Task: estimate the Boltzmann equation in PET-MAD, on a structure that the potential relaxed and DFT didn't, with Sb's mass set to 92.9 result for NbSbO5 in Cc (temperature: 300, mass of: Sb, mass: 92.9).
Answer: orientationally averaged κ_ph at room temperature from the BTE with a machine-learned force field and an artificial mass for one element 12.08 W/(m K), phonon thermal conductivity κ_ph in the best heat-conducting direction at room temperature with the mass of one atomic species altered (Boltzmann transport, machine learning interatomic potential) 15.24 W/(m K), lowest directional κ_L at room temperature from the phonon Boltzmann transport equation using a machine-learning interatomic potential, with one element's mass modified 8.47 W/(m K), ratio of maximum to minimum directional lattice thermal conductivity at room temperature from the Boltzmann transport equation with a machine learning potential and a modified atomic mass for one element 1.80, average isotopically pure lattice thermal conductivity at room temperature (BTE, machine-learning potential, atomic mass of one element changed) 12.10 W/(m K) and average phonon linewidth-to-frequency ratio at room temperature from the Boltzmann transport equation using a machine-learned potential with the mass of one element altered 1.40 %

Q: What does Boltzmann equation in PET-MAD, on a structure that the potential relaxed and DFT didn't, with Na's mass set to 6.9 give for NaAl2GeAs in P3m1, No. 156 (temperature: 300, mass of: Na, mass: 6.9)?
A: The orientationally averaged κ_ph at room temperature from the BTE with a machine-learned force field and an artificial mass for one element is 5.55 W/(m K), the phonon thermal conductivity κ_ph in the best heat-conducting direction at room temperature with the mass of one atomic species altered (Boltzmann transport, machine learning interatomic potential) is 7.57 W/(m K), the lowest directional κ_L at room temperature from the phonon Boltzmann transport equation using a machine-learning interatomic potential, with one element's mass modified is 1.50 W/(m K), the ratio of maximum to minimum directional lattice thermal conductivity at room temperature from the Boltzmann transport equation with a machine learning potential and a modified atomic mass for one element is 5.06, the average isotopically pure lattice thermal conductivity at room temperature (BTE, machine-learning potential, atomic mass of one element changed) is 5.66 W/(m K) and the average phonon linewidth-to-frequency ratio at room temperature from the Boltzmann transport equation using a machine-learned potential with the mass of one element altered is 2.45 %.

Task: estimate the Boltzmann equation in PET-MAD, on a structure that the potential relaxed and DFT didn't, with Sb's mass set to 75 result for CuCdSi3Sb5 in P1, No. 1 (temperature: 300, mass of: Sb, mass: 75.0).
Answer: orientationally averaged κ_ph at room temperature from the BTE with a machine-learned force field and an artificial mass for one element 7.84 W/(m K), phonon thermal conductivity κ_ph in the best heat-conducting direction at room temperature with the mass of one atomic species altered (Boltzmann transport, machine learning interatomic potential) 8.14 W/(m K), lowest directional κ_L at room temperature from the phonon Boltzmann transport equation using a machine-learning interatomic potential, with one element's mass modified 7.41 W/(m K), ratio of maximum to minimum directional lattice thermal conductivity at room temperature from the Boltzmann transport equation with a machine learning potential and a modified atomic mass for one element 1.10, average isotopically pure lattice thermal conductivity at room temperature (BTE, machine-learning potential, atomic mass of one element changed) 7.97 W/(m K) and average phonon linewidth-to-frequency ratio at room temperature from the Boltzmann transport equation using a machine-learned potential with the mass of one element altered 0.76 %

Task: estimate the Boltzmann equation in PET-MAD, on a structure that the potential relaxed and DFT didn't, with Ca's mass set to 173 result for Ca2SiO4 in P21/c (temperature: 300, mass of: Ca, mass: 173.0).
Answer: orientationally averaged κ_ph at room temperature from the BTE with a machine-learned force field and an artificial mass for one element 1.93 W/(m K), phonon thermal conductivity κ_ph in the best heat-conducting direction at room temperature with the mass of one atomic species altered (Boltzmann transport, machine learning interatomic potential) 2.13 W/(m K), lowest directional κ_L at room temperature from the phonon Boltzmann transport equation using a machine-learning interatomic potential, with one element's mass modified 1.66 W/(m K), ratio of maximum to minimum directional lattice thermal conductivity at room temperature from the Boltzmann transport equation with a machine learning potential and a modified atomic mass for one element 1.28, average isotopically pure lattice thermal conductivity at room temperature (BTE, machine-learning potential, atomic mass of one element changed) 1.94 W/(m K) and average phonon linewidth-to-frequency ratio at room temperature from the Boltzmann transport equation using a machine-learned potential with the mass of one element altered 3.07 %

Task: estimate the Boltzmann equation in PET-MAD, on a structure that the potential relaxed and DFT didn't, with Hg's mass set to 112.4 result for HgCdS2 in I-42d, No. 122 (temperature: 300, grain: 50, mass of: Hg, mass: 112.4).
Answer: orientationally averaged κ_ph at room temperature from the BTE with a machine-learned force field and an artificial mass for one element 1.01 W/(m K), phonon thermal conductivity κ_ph in the best heat-conducting direction at room temperature with the mass of one atomic species altered (Boltzmann transport, machine learning interatomic potential) 1.10 W/(m K), lowest directional κ_L at room temperature from the phonon Boltzmann transport equation using a machine-learning interatomic potential, with one element's mass modified 0.97 W/(m K), ratio of maximum to minimum directional lattice thermal conductivity at room temperature from the Boltzmann transport equation with a machine learning potential and a modified atomic mass for one element 1.14, average isotopically pure lattice thermal conductivity at room temperature (BTE, machine-learning potential, atomic mass of one element changed) 1.02 W/(m K) and average phonon linewidth-to-frequency ratio at room temperature from the Boltzmann transport equation using a machine-learned potential with the mass of one element altered 6.32 %

Q: What does Boltzmann equation in PET-MAD, on a structure that the potential relaxed and DFT didn't, with Na's mass set to 80 give for Na6MgBr8 in Fm-3m, No. 225 (temperature: 300, mass of: Na, mass: 80.0)?
A: The orientationally averaged κ_ph at room temperature from the BTE with a machine-learned force field and an artificial mass for one element is 0.75 W/(m K), the phonon thermal conductivity κ_ph in the best heat-conducting direction at room temperature with the mass of one atomic species altered (Boltzmann transport, machine learning interatomic potential) is 0.75 W/(m K), the lowest directional κ_L at room temperature from the phonon Boltzmann transport equation using a machine-learning interatomic potential, with one element's mass modified is 0.75 W/(m K), the ratio of maximum to minimum directional lattice thermal conductivity at room temperature from the Boltzmann transport equation with a machine learning potential and a modified atomic mass for one element is 1.00, the average isotopically pure lattice thermal conductivity at room temperature (BTE, machine-learning potential, atomic mass of one element changed) is 0.75 W/(m K) and the average phonon linewidth-to-frequency ratio at room temperature from the Boltzmann transport equation using a machine-learned potential with the mass of one element altered is 5.17 %.

Task: estimate the Boltzmann equation in PET-MAD, on a structure that the potential relaxed and DFT didn't, with Mg's mass set to 112.4 result for MgAlSbTe in R3m, No. 160 (temperature: 300, mass of: Mg, mass: 112.4).
Answer: orientationally averaged κ_ph at room temperature from the BTE with a machine-learned force field and an artificial mass for one element 12.05 W/(m K), phonon thermal conductivity κ_ph in the best heat-conducting direction at room temperature with the mass of one atomic species altered (Boltzmann transport, machine learning interatomic potential) 13.46 W/(m K), lowest directional κ_L at room temperature from the phonon Boltzmann transport equation using a machine-learning interatomic potential, with one element's mass modified 9.22 W/(m K), ratio of maximum to minimum directional lattice thermal conductivity at room temperature from the Boltzmann transport equation with a machine learning potential and a modified atomic mass for one element 1.46, average isotopically pure lattice thermal conductivity at room temperature (BTE, machine-learning potential, atomic mass of one element changed) 12.61 W/(m K) and average phonon linewidth-to-frequency ratio at room temperature from the Boltzmann transport equation using a machine-learned potential with the mass of one element altered 0.60 %

Task: estimate the Boltzmann equation in PET-OMat, on a structure that the potential relaxed and DFT didn't, with Cu's mass set to 197 result for CuVO2 in R-3m, No. 166 (temperature: 300, mass of: Cu, mass: 197.0).
Answer: orientationally averaged κ_ph at room temperature from the BTE with a machine-learned force field and an artificial mass for one element 16.81 W/(m K), phonon thermal conductivity κ_ph in the best heat-conducting direction at room temperature with the mass of one atomic species altered (Boltzmann transport, machine learning interatomic potential) 20.93 W/(m K), lowest directional κ_L at room temperature from the phonon Boltzmann transport equation using a machine-learning interatomic potential, with one element's mass modified 14.75 W/(m K), ratio of maximum to minimum directional lattice thermal conductivity at room temperature from the Boltzmann transport equation with a machine learning potential and a modified atomic mass for one element 1.42, average isotopically pure lattice thermal conductivity at room temperature (BTE, machine-learning potential, atomic mass of one element changed) 17.25 W/(m K) and average phonon linewidth-to-frequency ratio at room temperature from the Boltzmann transport equation using a machine-learned potential with the mass of one element altered 5.06 %

Q: What does Boltzmann equation in PET-MAD, on a structure that the potential relaxed and DFT didn't, with Te's mass set to 96 give for Li3Lu3Te2O12 in Ia-3d, No. 230 (temperature: 300, mass of: Te, mass: 96.0)?
A: The orientationally averaged κ_ph at room temperature from the BTE with a machine-learned force field and an artificial mass for one element is 5.58 W/(m K), the phonon thermal conductivity κ_ph in the best heat-conducting direction at room temperature with the mass of one atomic species altered (Boltzmann transport, machine learning interatomic potential) is 5.58 W/(m K), the lowest directional κ_L at room temperature from the phonon Boltzmann transport equation using a machine-learning interatomic potential, with one element's mass modified is 5.58 W/(m K), the ratio of maximum to minimum directional lattice thermal conductivity at room temperature from the Boltzmann transport equation with a machine learning potential and a modified atomic mass for one element is 1.00, the average isotopically pure lattice thermal conductivity at room temperature (BTE, machine-learning potential, atomic mass of one element changed) is 5.59 W/(m K) and the average phonon linewidth-to-frequency ratio at room temperature from the Boltzmann transport equation using a machine-learned potential with the mass of one element altered is 1.92 %.

Task: estimate the Boltzmann equation in PET-MAD, on a structure that the potential relaxed and DFT didn't, with Li's mass set to 107.9 result for LiGaTe2 in I-42d, No. 122 (temperature: 300, mass of: Li, mass: 107.9).
Answer: orientationally averaged κ_ph at room temperature from the BTE with a machine-learned force field and an artificial mass for one element 2.63 W/(m K), phonon thermal conductivity κ_ph in the best heat-conducting direction at room temperature with the mass of one atomic species altered (Boltzmann transport, machine learning interatomic potential) 2.91 W/(m K), lowest directional κ_L at room temperature from the phonon Boltzmann transport equation using a machine-learning interatomic potential, with one element's mass modified 2.49 W/(m K), ratio of maximum to minimum directional lattice thermal conductivity at room temperature from the Boltzmann transport equation with a machine learning potential and a modified atomic mass for one element 1.17, average isotopically pure lattice thermal conductivity at room temperature (BTE, machine-learning potential, atomic mass of one element changed) 2.69 W/(m K) and average phonon linewidth-to-frequency ratio at room temperature from the Boltzmann transport equation using a machine-learned potential with the mass of one element altered 1.61 %

Q: What does Boltzmann equation in PET-MAD, on a structure that the potential relaxed and DFT didn't, with Li's mass set to 23 give for LiCuO2 in C2/m, No. 12 (temperature: 300, mass of: Li, mass: 23.0)?
A: The orientationally averaged κ_ph at room temperature from the BTE with a machine-learned force field and an artificial mass for one element is 9.94 W/(m K), the phonon thermal conductivity κ_ph in the best heat-conducting direction at room temperature with the mass of one atomic species altered (Boltzmann transport, machine learning interatomic potential) is 21.16 W/(m K), the lowest directional κ_L at room temperature from the phonon Boltzmann transport equation using a machine-learning interatomic potential, with one element's mass modified is 3.28 W/(m K), the ratio of maximum to minimum directional lattice thermal conductivity at room temperature from the Boltzmann transport equation with a machine learning potential and a modified atomic mass for one element is 6.46, the average isotopically pure lattice thermal conductivity at room temperature (BTE, machine-learning potential, atomic mass of one element changed) is 10.16 W/(m K) and the average phonon linewidth-to-frequency ratio at room temperature from the Boltzmann transport equation using a machine-learned potential with the mass of one element altered is 3.52 %.

Q: What does Boltzmann equation in PET-MAD, on a structure that the potential relaxed and DFT didn't, with Co's mass set to 192.2 give for Zr2Co2SnTe in P-4m2 (temperature: 300, mass of: Co, mass: 192.2)?
A: The orientationally averaged κ_ph at room temperature from the BTE with a machine-learned force field and an artificial mass for one element is 13.24 W/(m K), the phonon thermal conductivity κ_ph in the best heat-conducting direction at room temperature with the mass of one atomic species altered (Boltzmann transport, machine learning interatomic potential) is 13.55 W/(m K), the lowest directional κ_L at room temperature from the phonon Boltzmann transport equation using a machine-learning interatomic potential, with one element's mass modified is 13.09 W/(m K), the ratio of maximum to minimum directional lattice thermal conductivity at room temperature from the Boltzmann transport equation with a machine learning potential and a modified atomic mass for one element is 1.04, the average isotopically pure lattice thermal conductivity at room temperature (BTE, machine-learning potential, atomic mass of one element changed) is 13.94 W/(m K) and the average phonon linewidth-to-frequency ratio at room temperature from the Boltzmann transport equation using a machine-learned potential with the mass of one element altered is 0.58 %.

Task: estimate the Boltzmann equation in PET-OMat, on a structure that the potential relaxed and DFT didn't, with Ca's mass set to 173 result for CaGd2ThAs4 in P2/c, No. 13 (temperature: 300, mass of: Ca, mass: 173.0).
Answer: orientationally averaged κ_ph at room temperature from the BTE with a machine-learned force field and an artificial mass for one element 6.19 W/(m K), phonon thermal conductivity κ_ph in the best heat-conducting direction at room temperature with the mass of one atomic species altered (Boltzmann transport, machine learning interatomic potential) 6.50 W/(m K), lowest directional κ_L at room temperature from the phonon Boltzmann transport equation using a machine-learning interatomic potential, with one element's mass modified 5.90 W/(m K), ratio of maximum to minimum directional lattice thermal conductivity at room temperature from the Boltzmann transport equation with a machine learning potential and a modified atomic mass for one element 1.10, average isotopically pure lattice thermal conductivity at room temperature (BTE, machine-learning potential, atomic mass of one element changed) 6.28 W/(m K) and average phonon linewidth-to-frequency ratio at room temperature from the Boltzmann transport equation using a machine-learned potential with the mass of one element altered 0.72 %

Q: What does Boltzmann equation in PET-MAD, on a structure that the potential relaxed and DFT didn't, with Zn's mass set to 24.3 give for MgZnSe2 in I-42d, No. 122 (temperature: 300, mass of: Zn, mass: 24.3)?
A: The orientationally averaged κ_ph at room temperature from the BTE with a machine-learned force field and an artificial mass for one element is 22.13 W/(m K), the phonon thermal conductivity κ_ph in the best heat-conducting direction at room temperature with the mass of one atomic species altered (Boltzmann transport, machine learning interatomic potential) is 22.44 W/(m K), the lowest directional κ_L at room temperature from the phonon Boltzmann transport equation using a machine-learning interatomic potential, with one element's mass modified is 21.52 W/(m K), the ratio of maximum to minimum directional lattice thermal conductivity at room temperature from the Boltzmann transport equation with a machine learning potential and a modified atomic mass for one element is 1.04, the average isotopically pure lattice thermal conductivity at room temperature (BTE, machine-learning potential, atomic mass of one element changed) is 23.76 W/(m K) and the average phonon linewidth-to-frequency ratio at room temperature from the Boltzmann transport equation using a machine-learned potential with the mass of one element altered is 0.72 %.

Task: estimate the Boltzmann equation in PET-MAD, on a structure that the potential relaxed and DFT didn't, with As's mass set to 209 result for La3AsO3 in C2/m, No. 12 (temperature: 300, mass of: As, mass: 209.0).
Answer: orientationally averaged κ_ph at room temperature from the BTE with a machine-learned force field and an artificial mass for one element 3.69 W/(m K), phonon thermal conductivity κ_ph in the best heat-conducting direction at room temperature with the mass of one atomic species altered (Boltzmann transport, machine learning interatomic potential) 5.90 W/(m K), lowest directional κ_L at room temperature from the phonon Boltzmann transport equation using a machine-learning interatomic potential, with one element's mass modified 2.19 W/(m K), ratio of maximum to minimum directional lattice thermal conductivity at room temperature from the Boltzmann transport equation with a machine learning potential and a modified atomic mass for one element 2.70, average isotopically pure lattice thermal conductivity at room temperature (BTE, machine-learning potential, atomic mass of one element changed) 3.69 W/(m K) and average phonon linewidth-to-frequency ratio at room temperature from the Boltzmann transport equation using a machine-learned potential with the mass of one element altered 2.19 %

Q: What does Boltzmann equation in PET-MAD, on a structure that the potential relaxed and DFT didn't, with K's mass set to 133 give for CsKHfO3 in Pnma (temperature: 300, mass of: K, mass: 133.0)?
A: The orientationally averaged κ_ph at room temperature from the BTE with a machine-learned force field and an artificial mass for one element is 1.44 W/(m K), the phonon thermal conductivity κ_ph in the best heat-conducting direction at room temperature with the mass of one atomic species altered (Boltzmann transport, machine learning interatomic potential) is 2.58 W/(m K), the lowest directional κ_L at room temperature from the phonon Boltzmann transport equation using a machine-learning interatomic potential, with one element's mass modified is 0.79 W/(m K), the ratio of maximum to minimum directional lattice thermal conductivity at room temperature from the Boltzmann transport equation with a machine learning potential and a modified atomic mass for one element is 3.28, the average isotopically pure lattice thermal conductivity at room temperature (BTE, machine-learning potential, atomic mass of one element changed) is 1.44 W/(m K) and the average phonon linewidth-to-frequency ratio at room temperature from the Boltzmann transport equation using a machine-learned potential with the mass of one element altered is 3.20 %.

Task: estimate the Boltzmann equation in PET-MAD, on a structure that the potential relaxed and DFT didn't, with Sn's mass set to 47.9 result for ScSnBO5 in Cc (temperature: 300, grain: 20, mass of: Sn, mass: 47.9).
Answer: orientationally averaged κ_ph at room temperature from the BTE with a machine-learned force field and an artificial mass for one element 12.80 W/(m K), phonon thermal conductivity κ_ph in the best heat-conducting direction at room temperature with the mass of one atomic species altered (Boltzmann transport, machine learning interatomic potential) 14.96 W/(m K), lowest directional κ_L at room temperature from the phonon Boltzmann transport equation using a machine-learning interatomic potential, with one element's mass modified 11.29 W/(m K), ratio of maximum to minimum directional lattice thermal conductivity at room temperature from the Boltzmann transport equation with a machine learning potential and a modified atomic mass for one element 1.33, average isotopically pure lattice thermal conductivity at room temperature (BTE, machine-learning potential, atomic mass of one element changed) 12.87 W/(m K) and average phonon linewidth-to-frequency ratio at room temperature from the Boltzmann transport equation using a machine-learned potential with the mass of one element altered 0.99 %

Task: estimate the Boltzmann equation in PET-MAD, on a structure that the potential relaxed and DFT didn't, with Be's mass set to 65.4 result for Be2GeO4 in R-3, No. 148 (temperature: 300, mass of: Be, mass: 65.4).
Answer: orientationally averaged κ_ph at room temperature from the BTE with a machine-learned force field and an artificial mass for one element 26.06 W/(m K), phonon thermal conductivity κ_ph in the best heat-conducting direction at room temperature with the mass of one atomic species altered (Boltzmann transport, machine learning interatomic potential) 37.76 W/(m K), lowest directional κ_L at room temperature from the phonon Boltzmann transport equation using a machine-learning interatomic potential, with one element's mass modified 20.21 W/(m K), ratio of maximum to minimum directional lattice thermal conductivity at room temperature from the Boltzmann transport equation with a machine learning potential and a modified atomic mass for one element 1.87, average isotopically pure lattice thermal conductivity at room temperature (BTE, machine-learning potential, atomic mass of one element changed) 26.40 W/(m K) and average phonon linewidth-to-frequency ratio at room temperature from the Boltzmann transport equation using a machine-learned potential with the mass of one element altered 0.66 %

Q: What does Boltzmann equation in PET-MAD, on a structure that the potential relaxed and DFT didn't, with Hf's mass set to 27 give for HfAl4C4 in P-3m1, No. 164 (temperature: 300, mass of: Hf, mass: 27.0) (remark: without scattering by electrons)?
A: The orientationally averaged κ_ph at room temperature from the BTE with a machine-learned force field and an artificial mass for one element is 36.57 W/(m K), the phonon thermal conductivity κ_ph in the best heat-conducting direction at room temperature with the mass of one atomic species altered (Boltzmann transport, machine learning interatomic potential) is 41.01 W/(m K), the lowest directional κ_L at room temperature from the phonon Boltzmann transport equation using a machine-learning interatomic potential, with one element's mass modified is 27.70 W/(m K), the ratio of maximum to minimum directional lattice thermal conductivity at room temperature from the Boltzmann transport equation with a machine learning potential and a modified atomic mass for one element is 1.48, the average isotopically pure lattice thermal conductivity at room temperature (BTE, machine-learning potential, atomic mass of one element changed) is 36.72 W/(m K) and the κ_lat(300 K) along the a axis from the BTE with MLIP force constants and mass substitution on one element is 41.01 W/(m K).

Q: What does Boltzmann equation in PET-MAD, on a structure that the potential relaxed and DFT didn't, with In's mass set to 69.7 give for InAlO3 in P63/mmc, No. 194 (temperature: 300, grain: 20, mass of: In, mass: 69.7)?
A: The orientationally averaged κ_ph at room temperature from the BTE with a machine-learned force field and an artificial mass for one element is 33.00 W/(m K), the phonon thermal conductivity κ_ph in the best heat-conducting direction at room temperature with the mass of one atomic species altered (Boltzmann transport, machine learning interatomic potential) is 36.22 W/(m K), the lowest directional κ_L at room temperature from the phonon Boltzmann transport equation using a machine-learning interatomic potential, with one element's mass modified is 26.55 W/(m K), the ratio of maximum to minimum directional lattice thermal conductivity at room temperature from the Boltzmann transport equation with a machine learning potential and a modified atomic mass for one element is 1.36, the average isotopically pure lattice thermal conductivity at room temperature (BTE, machine-learning potential, atomic mass of one element changed) is 33.07 W/(m K) and the average phonon linewidth-to-frequency ratio at room temperature from the Boltzmann transport equation using a machine-learned potential with the mass of one element altered is 1.01 %.

Q: What does Boltzmann equation in PET-OMat, on a structure that the potential relaxed and DFT didn't, with La's mass set to 175 give for La2Mn2O7 in Fd-3m (temperature: 300, mass of: La, mass: 175.0)?
A: The orientationally averaged κ_ph at room temperature from the BTE with a machine-learned force field and an artificial mass for one element is 4.67 W/(m K), the phonon thermal conductivity κ_ph in the best heat-conducting direction at room temperature with the mass of one atomic species altered (Boltzmann transport, machine learning interatomic potential) is 4.67 W/(m K), the lowest directional κ_L at room temperature from the phonon Boltzmann transport equation using a machine-learning interatomic potential, with one element's mass modified is 4.67 W/(m K), the ratio of maximum to minimum directional lattice thermal conductivity at room temperature from the Boltzmann transport equation with a machine learning potential and a modified atomic mass for one element is 1.00, the average isotopically pure lattice thermal conductivity at room temperature (BTE, machine-learning potential, atomic mass of one element changed) is 4.67 W/(m K) and the average phonon linewidth-to-frequency ratio at room temperature from the Boltzmann transport equation using a machine-learned potential with the mass of one element altered is 2.24 %.

Q: What does Boltzmann equation in PET-MAD, on a structure that the potential relaxed and DFT didn't, with Cs's mass set to 39.1 give for CsLuMg2Se4 in P-3m1, No. 164 (temperature: 300, mass of: Cs, mass: 39.1)?
A: The orientationally averaged κ_ph at room temperature from the BTE with a machine-learned force field and an artificial mass for one element is 5.03 W/(m K), the phonon thermal conductivity κ_ph in the best heat-conducting direction at room temperature with the mass of one atomic species altered (Boltzmann transport, machine learning interatomic potential) is 6.63 W/(m K), the lowest directional κ_L at room temperature from the phonon Boltzmann transport equation using a machine-learning interatomic potential, with one element's mass modified is 1.81 W/(m K), the ratio of maximum to minimum directional lattice thermal conductivity at room temperature from the Boltzmann transport equation with a machine learning potential and a modified atomic mass for one element is 3.67, the average isotopically pure lattice thermal conductivity at room temperature (BTE, machine-learning potential, atomic mass of one element changed) is 5.24 W/(m K) and the average phonon linewidth-to-frequency ratio at room temperature from the Boltzmann transport equation using a machine-learned potential with the mass of one element altered is 1.20 %.

Task: estimate the Boltzmann equation in PET-MAD, on a structure that the potential relaxed and DFT didn't, with Na's mass set to 6.9 result for NaGa3SnP4 in P3m1, No. 156 (temperature: 300, mass of: Na, mass: 6.9).
Answer: orientationally averaged κ_ph at room temperature from the BTE with a machine-learned force field and an artificial mass for one element 10.35 W/(m K), phonon thermal conductivity κ_ph in the best heat-conducting direction at room temperature with the mass of one atomic species altered (Boltzmann transport, machine learning interatomic potential) 14.62 W/(m K), lowest directional κ_L at room temperature from the phonon Boltzmann transport equation using a machine-learning interatomic potential, with one element's mass modified 1.82 W/(m K), ratio of maximum to minimum directional lattice thermal conductivity at room temperature from the Boltzmann transport equation with a machine learning potential and a modified atomic mass for one element 8.04, average isotopically pure lattice thermal conductivity at room temperature (BTE, machine-learning potential, atomic mass of one element changed) 10.99 W/(m K) and average phonon linewidth-to-frequency ratio at room temperature from the Boltzmann transport equation using a machine-learned potential with the mass of one element altered 1.01 %

Task: estimate the Boltzmann equation in PET-MAD, on a structure that the potential relaxed and DFT didn't, with Ba's mass set to 226 result for BaMg2P2 in P-3m1, No. 164 (temperature: 300, grain: 50, mass of: Ba, mass: 226.0).
Answer: orientationally averaged κ_ph at room temperature from the BTE with a machine-learned force field and an artificial mass for one element 6.24 W/(m K), phonon thermal conductivity κ_ph in the best heat-conducting direction at room temperature with the mass of one atomic species altered (Boltzmann transport, machine learning interatomic potential) 6.96 W/(m K), lowest directional κ_L at room temperature from the phonon Boltzmann transport equation using a machine-learning interatomic potential, with one element's mass modified 4.80 W/(m K), ratio of maximum to minimum directional lattice thermal conductivity at room temperature from the Boltzmann transport equation with a machine learning potential and a modified atomic mass for one element 1.45, average isotopically pure lattice thermal conductivity at room temperature (BTE, machine-learning potential, atomic mass of one element changed) 6.35 W/(m K) and average phonon linewidth-to-frequency ratio at room temperature from the Boltzmann transport equation using a machine-learned potential with the mass of one element altered 1.17 %

Q: What does Boltzmann equation in PET-MAD, on a structure that the potential relaxed and DFT didn't, with F's mass set to 126.9 give for Lu2Br5F in C2, No. 5 (temperature: 300, mass of: F, mass: 126.9)?
A: The orientationally averaged κ_ph at room temperature from the BTE with a machine-learned force field and an artificial mass for one element is 0.56 W/(m K), the phonon thermal conductivity κ_ph in the best heat-conducting direction at room temperature with the mass of one atomic species altered (Boltzmann transport, machine learning interatomic potential) is 0.66 W/(m K), the lowest directional κ_L at room temperature from the phonon Boltzmann transport equation using a machine-learning interatomic potential, with one element's mass modified is 0.49 W/(m K), the ratio of maximum to minimum directional lattice thermal conductivity at room temperature from the Boltzmann transport equation with a machine learning potential and a modified atomic mass for one element is 1.36, the average isotopically pure lattice thermal conductivity at room temperature (BTE, machine-learning potential, atomic mass of one element changed) is 0.56 W/(m K) and the average phonon linewidth-to-frequency ratio at room temperature from the Boltzmann transport equation using a machine-learned potential with the mass of one element altered is 3.17 %.

Q: What does Boltzmann equation in PET-MAD, on a structure that the potential relaxed and DFT didn't, with Li's mass set to 8 give for LiAgCdSnSe4 in I-4 (temperature: 300, mass of: Li, mass: 8.0)?
A: The orientationally averaged κ_ph at room temperature from the BTE with a machine-learned force field and an artificial mass for one element is 1.42 W/(m K), the phonon thermal conductivity κ_ph in the best heat-conducting direction at room temperature with the mass of one atomic species altered (Boltzmann transport, machine learning interatomic potential) is 1.49 W/(m K), the lowest directional κ_L at room temperature from the phonon Boltzmann transport equation using a machine-learning interatomic potential, with one element's mass modified is 1.28 W/(m K), the ratio of maximum to minimum directional lattice thermal conductivity at room temperature from the Boltzmann transport equation with a machine learning potential and a modified atomic mass for one element is 1.16, the average isotopically pure lattice thermal conductivity at room temperature (BTE, machine-learning potential, atomic mass of one element changed) is 1.43 W/(m K) and the average phonon linewidth-to-frequency ratio at room temperature from the Boltzmann transport equation using a machine-learned potential with the mass of one element altered is 2.92 %.

Q: What does Boltzmann equation in PET-MAD, on a structure that the potential relaxed and DFT didn't, with Cu's mass set to 6.9 give for CuBe2GaTe4 in I-42m (temperature: 300, mass of: Cu, mass: 6.9)?
A: The orientationally averaged κ_ph at room temperature from the BTE with a machine-learned force field and an artificial mass for one element is 24.67 W/(m K), the phonon thermal conductivity κ_ph in the best heat-conducting direction at room temperature with the mass of one atomic species altered (Boltzmann transport, machine learning interatomic potential) is 25.12 W/(m K), the lowest directional κ_L at room temperature from the phonon Boltzmann transport equation using a machine-learning interatomic potential, with one element's mass modified is 23.77 W/(m K), the ratio of maximum to minimum directional lattice thermal conductivity at room temperature from the Boltzmann transport equation with a machine learning potential and a modified atomic mass for one element is 1.06, the average isotopically pure lattice thermal conductivity at room temperature (BTE, machine-learning potential, atomic mass of one element changed) is 28.16 W/(m K) and the average phonon linewidth-to-frequency ratio at room temperature from the Boltzmann transport equation using a machine-learned potential with the mass of one element altered is 0.64 %.

Task: estimate the Boltzmann equation in PET-MAD, on a structure that the potential relaxed and DFT didn't, with Mg's mass set to 65.4 result for Mg2SnAs2Se in I-4m2, No. 119 (temperature: 300, mass of: Mg, mass: 65.4).
Answer: orientationally averaged κ_ph at room temperature from the BTE with a machine-learned force field and an artificial mass for one element 13.61 W/(m K), phonon thermal conductivity κ_ph in the best heat-conducting direction at room temperature with the mass of one atomic species altered (Boltzmann transport, machine learning interatomic potential) 15.43 W/(m K), lowest directional κ_L at room temperature from the phonon Boltzmann transport equation using a machine-learning interatomic potential, with one element's mass modified 9.96 W/(m K), ratio of maximum to minimum directional lattice thermal conductivity at room temperature from the Boltzmann transport equation with a machine learning potential and a modified atomic mass for one element 1.55, average isotopically pure lattice thermal conductivity at room temperature (BTE, machine-learning potential, atomic mass of one element changed) 14.21 W/(m K) and average phonon linewidth-to-frequency ratio at room temperature from the Boltzmann transport equation using a machine-learned potential with the mass of one element altered 0.74 %

Task: estimate the Boltzmann equation in PET-MAD, on a structure that the potential relaxed and DFT didn't, with La's mass set to 45 result for LaSc3O6 in Ia-3 (temperature: 300, mass of: La, mass: 45.0).
Answer: orientationally averaged κ_ph at room temperature from the BTE with a machine-learned force field and an artificial mass for one element 2.03 W/(m K), phonon thermal conductivity κ_ph in the best heat-conducting direction at room temperature with the mass of one atomic species altered (Boltzmann transport, machine learning interatomic potential) 2.03 W/(m K), lowest directional κ_L at room temperature from the phonon Boltzmann transport equation using a machine-learning interatomic potential, with one element's mass modified 2.03 W/(m K), ratio of maximum to minimum directional lattice thermal conductivity at room temperature from the Boltzmann transport equation with a machine learning potential and a modified atomic mass for one element 1.00, average isotopically pure lattice thermal conductivity at room temperature (BTE, machine-learning potential, atomic mass of one element changed) 2.03 W/(m K) and average phonon linewidth-to-frequency ratio at room temperature from the Boltzmann transport equation using a machine-learned potential with the mass of one element altered 6.83 %

Q: What does Boltzmann equation in PET-OMat, on a structure that the potential relaxed and DFT didn't, with Ca's mass set to 173 give for Ca3VO4 in Pm-3m, No. 221 (temperature: 300, mass of: Ca, mass: 173.0)?
A: The orientationally averaged κ_ph at room temperature from the BTE with a machine-learned force field and an artificial mass for one element is 10.18 W/(m K), the phonon thermal conductivity κ_ph in the best heat-conducting direction at room temperature with the mass of one atomic species altered (Boltzmann transport, machine learning interatomic potential) is 10.18 W/(m K), the lowest directional κ_L at room temperature from the phonon Boltzmann transport equation using a machine-learning interatomic potential, with one element's mass modified is 10.18 W/(m K), the ratio of maximum to minimum directional lattice thermal conductivity at room temperature from the Boltzmann transport equation with a machine learning potential and a modified atomic mass for one element is 1.00, the average isotopically pure lattice thermal conductivity at room temperature (BTE, machine-learning potential, atomic mass of one element changed) is 10.45 W/(m K) and the average phonon linewidth-to-frequency ratio at room temperature from the Boltzmann transport equation using a machine-learned potential with the mass of one element altered is 5.15 %.

Q: What does Boltzmann equation in PET-MAD, on a structure that the potential relaxed and DFT didn't, with Li's mass set to 63.5 give for KLiCdTe2 in Pnma, No. 62 (temperature: 300, mass of: Li, mass: 63.5)?
A: The orientationally averaged κ_ph at room temperature from the BTE with a machine-learned force field and an artificial mass for one element is 0.51 W/(m K), the phonon thermal conductivity κ_ph in the best heat-conducting direction at room temperature with the mass of one atomic species altered (Boltzmann transport, machine learning interatomic potential) is 0.67 W/(m K), the lowest directional κ_L at room temperature from the phonon Boltzmann transport equation using a machine-learning interatomic potential, with one element's mass modified is 0.39 W/(m K), the ratio of maximum to minimum directional lattice thermal conductivity at room temperature from the Boltzmann transport equation with a machine learning potential and a modified atomic mass for one element is 1.71, the average isotopically pure lattice thermal conductivity at room temperature (BTE, machine-learning potential, atomic mass of one element changed) is 0.51 W/(m K) and the average phonon linewidth-to-frequency ratio at room temperature from the Boltzmann transport equation using a machine-learned potential with the mass of one element altered is 5.36 %.

Q: What does Boltzmann equation in PET-MAD, on a structure that the potential relaxed and DFT didn't, with Y's mass set to 45 give for YBO3 in Cmcm, No. 63 (temperature: 300, mass of: Y, mass: 45.0)?
A: The orientationally averaged κ_ph at room temperature from the BTE with a machine-learned force field and an artificial mass for one element is 8.90 W/(m K), the phonon thermal conductivity κ_ph in the best heat-conducting direction at room temperature with the mass of one atomic species altered (Boltzmann transport, machine learning interatomic potential) is 10.57 W/(m K), the lowest directional κ_L at room temperature from the phonon Boltzmann transport equation using a machine-learning interatomic potential, with one element's mass modified is 7.34 W/(m K), the ratio of maximum to minimum directional lattice thermal conductivity at room temperature from the Boltzmann transport equation with a machine learning potential and a modified atomic mass for one element is 1.44, the average isotopically pure lattice thermal conductivity at room temperature (BTE, machine-learning potential, atomic mass of one element changed) is 8.93 W/(m K) and the average phonon linewidth-to-frequency ratio at room temperature from the Boltzmann transport equation using a machine-learned potential with the mass of one element altered is 1.50 %.